DFT results

PBEsol run on calcium- and tantalum-codoped wurtzite GaN, with 8.33% and 4.17% of cation sites occupied, respectively, stress-free, Ga42Ca4Ta2N48 SQS supercell, one configuration, monodomain (remark: not checked against measurements) finished: piezoelectric coefficient e33 = 0.97 C/m², piezoelectric coefficient e31 = -0.42 C/m², piezoelectric coefficient e15 = -0.29 C/m², e31,eff of a substrate-clamped thin film = -0.76 C/m²
PBE0-D3(BJ)//ωB97X-D3(BJ) run on gaseous IrMeCl2⁺, quartet, cation of: dichloro(methyl)iridium (remark: a ground state's spin is unsure) finished: Eel(doublet) − Eel(quartet) = 0.07 eV
r2SCAN ΔSCF on r2SCAN+rVV10 geometries run on clean α-Al2O3(0001), surface Al atom (bonded to 3 O, and to F of the adsorbate; 0.2 Å above the adsorbate-free surface's top heavy atom) beside intact adsorbed CHF3, surface concentration Γ = 0.73 nm⁻² (remark: its lab check passed, but had no case like this; its calibration, in a metal, may not carry over) finished: aluminum 2p3/2 ionisation energy referred to the adsorbate-free surface's vacuum level after calibration against a single measured line = 79.04 eV
rev-vdW-DF2 run on a 2-atom W cluster on 4H-SiC(0001), with one H on each top Si atom, lowest form found, including any reaction with the surface (remark: the same calculation in r2SCAN+rVV10 missed its lab check; it reacts with the surface, and a lower structure may well be missing) finished: Eb = [n E_adatom/slab − E_cluster/slab − (n − 1) E_slab]/n = 1.60 eV, formation energy per atom relative to the bulk metal = 3.80 eV, Eb = (E_slab + n E_atom − E_cluster/slab)/n = 4.93 eV
r2SCAN-D4//ωB97X-D3(BJ) run on gas-phase dissociative electron attachment e⁻ + Ta(NEt)I3 → TaI3⁻ + NEt (remark: not checked against measurements; the double hybrid and the other functionals disagree) finished: Eth (thermochemical, 0 K) = 4.27 eV
HSE06 run on Co_W in free-standing monolayer 2H-WS2 (remark: a hybrid suits the metal reservoir poorly; not checked against measurements) finished: neutral-state formation energy with hcp cobalt and body-centred cubic tungsten as the reference phases = 4.09 eV
LDA run on polar Pca2₁ phase of ZrO2 with 3.12 cat.% Sc and 3.12 cat.% Ta, fully relaxed, one Zr30ScTaO64 special quasirandom structure (SQS), single-domain, x_1 along the long axis and x_3 along P, with P referenced to fluorite (remark: not checked against measurements) finished: piezoelectric coefficient e33 = -1.75 C/m², piezoelectric coefficient e31 = -1.26 C/m², piezoelectric coefficient e32 = -1.71 C/m², piezoelectric coefficient e15 = -0.20 C/m², piezoelectric coefficient e24 = 0.77 C/m²
optB88-vdW//rev-vdW-DF2 run on CCHC(C)CHCHCC* → CCHCCHCHCC* + C* on Ru(0001) (remark: the same calculation in rev-vdW-DF2 missed its lab check) finished: activation energy from the adsorbed reactant = 1.10 eV
PBEsol ΔSCF on r2SCAN+rVV10 geometries run on amorphous HfO2 with 6.7 OH per nm², Al atom (bonded to 3 C, and to O of the surface) of intact adsorbed AlMe3, coverage 0.84 per nm² (remark: not checked against measurements; one small patch, and a learned potential made the glass; a bond of the surface opens) finished: Al 2p3/2 core-level shift vs. Al bonded to 3 C in gas-phase Al(CH3)3 = -2.26 eV
ωB97M-V//ωB97X-D3(BJ) run on PO2Br⁻(g) → PO2(g) + Br⁻(g) (remark: not checked against measurements) finished: ΔE_diss(0 K) = 1.77 eV
ωB97M-V//r2SCAN+rVV10 run on H-terminated Si(100)-(2×1), one H per surface dimer atom, SiH2I2 adsorbed, simulation cell cross-section 1.18 nm² (remark: not checked against measurements) finished: adsorption energy for molecular (undissociated) adsorption, negative if favourable = -0.50 eV
r2SCAN+rVV10 run on •Si≡N3 defect near the interface of Si3N4 on polar-face Al0.25Ga0.75N, 5.1 Å into the amorphous Si3N4 from interface 2, the N face, (000-1), of Al0.25Ga0.75N against Si3N4, total charge 0, reaction: Si• + HF → Si-F + H (remark: one path at one site in one model; the start was held apart, and is no minimum; the path dips below its start; not checked against measurements) finished: formation energy of the initial state from the neutral dangling bond and gas-phase HF = -0.44 eV
r2SCAN run on low-density amorphous InGaZnO4 (4.75 g/cm³), Ga atom (bonded to 4 O; 2.95 Å from the defect) at an O vacancy holding one H (charge +1; as H on metal; the missing O was bonded to 1 In, 2 Ga and 1 Zn; nearest metals Ga at 1.9 Å, Ga at 2.2 Å, In at 2.3 Å, Zn at 2.5 Å and Ga at 3.0 Å) (remark: such values missed their lab check; a learned potential made the glass) finished: ⁷¹Ga QCC (C_Q) = -14.2 MHz, asymmetry parameter of the nuclear quadrupole interaction = 0.63
CCSD(T)//ωB97X-D3(BJ) run on gas-phase reaction e + CBr2I2 → CBr2I + I⁺ + 2e finished: Eth (thermochemical, 0 K) = 11.87 eV
PBE0-D3(BJ)//ωB97X-D3(BJ) run on O⁻ formation from gaseous PO2F by electron-induced ion-pair dissociation, leaving POF⁺ (remark: not checked against measurements) finished: Eth (thermochemical, 0 K) = 15.08 eV
scalar-relativistic r2SCAN run on pair of neutral Mn and Bi atoms in vacuum, lowest-energy spin-unrestricted solution found finished: excess of α over β electrons at an interatomic distance of 1.4 Å = 6, excess of α over β electrons at an interatomic distance of 1.5 Å = 6, excess of α over β electrons at an interatomic distance of 1.6 Å = 6
RPBE ΔSCF on r2SCAN+rVV10 geometries run on (110) surface of molybdenum with a 2×1 superstructure of oxygen in threefold hollows at half-monolayer coverage, Ge atom (in GeH3; bonded to 3 H, and to 3 Mo of the surface) of reacted GeH4 (split into GeH3 (on Mo) and H (on Mo)), surface concentration Γ = 0.89 nm⁻² (remark: not checked against measurements; a 3p hole stands in for the 3d one; other products may be lower) finished: EB(Ge 3d5/2) + Φ(adsorbate-free surface) − EB(Ge 3d5/2 of Ge bonded to 4 H in gas-phase GeH4) = -2.66 eV
rev-vdW-DF2//r2SCAN+rVV10 run on amorphous Si3N4 with 4.3 NH2 and 4.3 NH per 100 Å² of surface, reaction N-H* + Si(nPr)(OMe)3 → N-Si(nPr)(OMe)2* + MeOH (Si(nPr)(OMe)3 = trimethoxy(propyl)silane), simulation cell cross-section 1.16 nm² (remark: r2SCAN+rVV10 missed its lab check on barriers; its edge-sharing tetrahedra may be unusually reactive; one patch of a glass that a learned potential made; the slab has a lower form) finished: barrier height measured from the adsorbed state = 1.28 eV, TS energy relative to separated reactants = 0.47 eV
r2SCAN+rVV10 run on amorphous Y2Si2O7, reaction Si-O + H2O → Si-OH + H-O of one molecule with one Si-O bond, mean over 2 typical bonds (remark: barely checked against measurements; a learned potential made the glass; probably about 0.2 eV too low, to judge by coupled cluster on molecules; the search is unsure in glasses with a metal; many such bonds gave no path; the molecule may have easier ways to react; at some sites a higher saddle may lie on the way) finished: reaction barrier measured from the free molecule and the empty glass = 1.34 eV
ωB97X-D3(BJ) run on gaseous InMe2(NSi2H6)⁻, doublet, anion of: (disilylamido)dimethylindium finished: net Hirshfeld charge on the In atom = 0.23 e, q_Hirshfeld per Me ligand = -0.31 e, Hirshfeld charge on the disilylamido ligand = -0.61 e, integrated spin density on the In atom (Hirshfeld partitioning) = 0.70, Hirshfeld ρs per Me ligand = 0.11, Hirshfeld spin population on the disilylamido ligand = 0.08
r2SCAN run on (21-33) TB in MoP (WC structure) (remark: not checked against measurements) finished: γGB = 1.585 J/m^2, interface excess volume per area = 0.27 Å
r2SCAN+rVV10 on rescaled PBEsol geometries run on cubic NiAl [Pm-3m], step along [011] on the Al-terminated (100) surface, from the stepped (6 -1 1) surface with 12.2 Å wide terraces, unreconstructed steps one layer high, edge termination most favoured by PBEsol at the middle of the chemical potential range, with 7-coordinate Al as its most undercoordinated atom, 1 Al missing per step period compared with the crystal and its terraces (remark: such dipoles came out smaller than the few measured ones) finished: dipole moment per step-edge period μ_step (positive for a work function decrease) = -0.197 D
rev-vdW-DF2 on r2SCAN+rVV10 geometries run on one Ta atom on free-standing pristine monolayer 1T-HfS2 (remark: the same calculation in r2SCAN+rVV10 missed its lab check; may not be converged) finished: −ΔE_ads at the most stable site, relative to the free atom = 5.51 eV, relative energy of the permeation transition state (reference: isolated atom) = -3.16 eV
PBE0-D3(BJ)/SMD//B3LYP-D4 run on H2O + Ge(OH)3(SnH3) → Ge(OH)4 + SnH4 (in water), pure water as a continuum only, non-dissociated solutes at 1 mol/L (remark: checked against only a few measurements) finished: G(products) − G(reactants) at 25 °C = 12.8 kJ mol⁻¹
ωB97M-V//ωB97X-D3(BJ) run on the gas-phase dissociation CH2CHO⁻ → C2H3 + O⁻, parent molecule: vinoxy radical (remark: not checked against measurements) finished: ΔE_diss(0 K) = 5.82 eV
PBE0-D3(BJ)//ωB97X-D3(BJ) run on gas-phase dissociative ionization e⁻ + MoO(acac) → Mo(acac)⁺ + O + 2 e⁻, acac: acetylacetonato (remark: not checked against measurements; a ground state's spin is unsure) finished: Eth (thermochemical, 0 K) = 12.32 eV
r2SCAN run on polar orthorhombic (Pca21) Hf0.5Zr0.5O2 with Ga on 6.25% of the cation sites and compensating vacancies on 1.56% of the O sites, (111) film at +2% biaxial strain, one quasi-random Hf15Zr15Ga2O63 cell, single domain, axis 1 the long one and 3 along the polarization as counted from fluorite (remark: not checked against measurements; functionals disagree widely) finished: piezoelectric coefficient e33 = -2.71 C/m²
ωB97M-V//r2SCAN+rVV10 run on H-covered Si(001)-2×1, with one Sn atom in the nearest like top site that isn't bonded to the site, reaction H* + H* → H2(g) (recombinative desorption) at neighbouring atoms of two dimers in one row (Si-H and Si-H), 2.36 nm² cell (remark: r2SCAN+rVV10 missed its lab check on barriers) finished: forward reaction barrier, Ea,fwd = 2.82 eV, reverse barrier from the adsorbed products = 0.16 eV, overall barrier height, largest energy difference between any state and a later, higher one, counting desorption = 2.82 eV
r2SCAN run on a-In-Zn-O (cation ratio In:Zn = 1:1), O atom (bonded to 3 In and 2 Zn; to 2 In and 2 Zn without the defect; 3.41 Å from the defect) at an O vacancy holding one H (charge +1; as H on metal; the missing O was bonded to 4 In; nearest metals In at 2.1 Å, In at 2.2 Å, In at 2.2 Å, In at 2.4 Å and Zn at 3.5 Å) (remark: not checked against measurements; a learned potential made the glass; without the cell's charged background, about 0.2 eV higher per unit of positive charge; with the core hole its sign may differ) finished: initial-state O 1s binding energy relative to the average for oxygen in the defect-free film = -0.11 eV, initial-state ΔBE(O 1s) vs. the same atom without the defect = 0.19 eV
r2SCAN-D4//ωB97X-D3(BJ) run on gas-phase dissociative ionization e⁻ + Se(NH2)(OiPr) → Se(OiPr) + NH2⁺ + 2 e⁻ (remark: not checked against measurements) finished: Eth (thermochemical, 0 K) = 13.49 eV
PBEsol on HSE06 geometries run on m-HfO2(001) on a-SiO2, model's 6 O atoms bonded to two Hf in the monoclinic HfO2 in a stack (remark: atoms' shifts narrowly missed their lab check; one small model of the interface) finished: mean initial-state O 1s binding-energy shift (relative to the mean line inside the monoclinic HfO2) = -0.72 eV, lowest initial-state O 1s binding-energy shift (relative to the mean line inside the monoclinic HfO2) = -0.88 eV, highest initial-state O 1s binding-energy shift (relative to the mean line inside the monoclinic HfO2) = -0.54 eV
r2SCAN+rVV10//rev-vdW-DF2 run on elementary step NiCl2* → NiCl* + Cl* at the Ni/Si-terminated (111) surface of NiSi (remark: this method puts whole depositions too far uphill) finished: reaction energy E_rxn, non-interacting separate adsorbates = -0.78 eV